According to PET-OMat-S (machine-learned potential), Si₂CGe (Pm, No. 6) has a heat of formation of 0.71 eV atom⁻¹.

At the GGA-PBEsol level, LaNi₂Zn (P6₃/mmc, No. 194) shows a heat of formation of -0.35 eV atom⁻¹.

According to SCAN, Ta₃NbC₂ (P2/m, No. 10) (remark: doubtful: it includes the strain energy of another functional's geometry) has a heat of formation of -0.62 eV atom⁻¹.

According to GGA-PBEsol, MgGa5 (P-6m2) has a heat of formation of 0.00 eV atom⁻¹.

At the GGA-PBEsol level, PdGa₂ (I4/mcm, No. 140) shows a heat of formation of -0.44 eV atom⁻¹.

At the MACE-MPA-0 (machine-learned potential) level, GaTa (Cmmm, No. 65) shows a heat of formation of -0.13 eV atom⁻¹.

According to DFT-LDA, SnO₂ (P3₁21, No. 152) has a heat of formation of -1.48 eV atom⁻¹. When SnO2 (rutile, P42/mnm) is measured, the formation enthalpy is -138.8 kcal/mol.

At the GGA-PBE level, SnGeBi₂Sb₂Te₈ (P2, No. 3) shows a heat of formation of -0.09 eV atom⁻¹.

According to PET-MAD-S 1.6 (machine-learned potential), In₂GaP₂Sb (I4mm, No. 107) has a heat of formation of 0.06 eV atom⁻¹.

According to r2SCAN+rVV10, PtNi₃GeSi₃ (Pm, No. 6) has a heat of formation of -0.47 eV atom⁻¹.

According to r2SCAN+SOC, Ba₁₀InAl₁₀Pb (Pmm2, No. 25) (remark: doubtful: it includes the strain energy of another functional's geometry) has a heat of formation of -0.40 eV atom⁻¹.

At the r²SCAN level, W₂IrCo₅ (Amm2, No. 38) (remark: doubtful: it includes the strain energy of another functional's geometry) shows a heat of formation of 0.01 eV atom⁻¹.

According to PBE+U, Ca₂ZrVO₆ (P1̄, No. 2) has a heat of formation of -3.32 eV atom⁻¹.

At the PW91 level, Pd₄Ni₃ (R3̄m, No. 166) (spins ferromagnetic) (remark: doubtful: it includes the strain energy of another functional's geometry) shows a heat of formation of 0.08 eV atom⁻¹.

According to DFT-LDA, LiPdGa2 (Fm-3m) has a heat of formation of -0.57 eV atom⁻¹.

According to r²SCAN, Si2AlMo2N5 (R3m) (remark: doubtful: it includes the strain energy of another functional's geometry) has a heat of formation of -0.57 eV atom⁻¹.

At the r2SCAN+rVV10 level, ZrTaCSi (R3m, No. 160) (remark: doubtful: it includes the strain energy of another functional's geometry) shows a heat of formation of -0.60 eV atom⁻¹.

At the GGA-PBE level, HfNb₂N₃ (P3̄m1, No. 164) shows a heat of formation of -1.23 eV atom⁻¹.

According to GGA-PBEsol, LuScO3 (P3m1) has a heat of formation of -3.65 eV atom⁻¹.

At the GGA-PBE level, Cs₄BiNbCl₁₂ (R3̄m, No. 166) shows a heat of formation of -1.62 eV atom⁻¹.

According to GGA-PBEsol, TaNbO₅ (Pm, No. 6) has a heat of formation of -2.80 eV atom⁻¹.

According to AM05, MgCu₂VO₄ (P6̄m2, No. 187) (remark: doubtful: it includes the strain energy of another functional's geometry) has a heat of formation of -1.41 eV atom⁻¹.

According to GGA-PBE, Cd2InGaAl2O8 (Pm) has a heat of formation of -1.89 eV atom⁻¹.

According to GGA-PBE, CsTi₂P₂ (I4/mmm, No. 139) has a heat of formation of -0.81 eV atom⁻¹.